formula  space group  system  method  remark  result
Au3Pd2  C2/m  (100)-oriented surface, film thickness 4.0 Å  EAM (force field)  -  surface formation energy 1.31 J/m^2
PtGe2 (platinum digermanide)  Pnnm  neutral Pt antisite on the Ge site (Pt_Ge), germanium-rich, 24 atoms/cell  PBEsol  -  E_f 2.21 eV
HfSe2 (hafnium(IV) selenide)  P-3m1  As atom occupying a Se lattice site (As_Se), -0.75% (0001) epitaxial strain, dopant fraction 1/18  PBE+D3(BJ)  -  substitution energy 1.94 eV
A15 GaNb3  Pm-3n  Sn atom occupying a Ga lattice site (Sn_Ga), sublattice concentration 1/8  rev-vdW-DF2  doubtful: it includes the strain energy of another functional's geometry  substitution energy 0.64 eV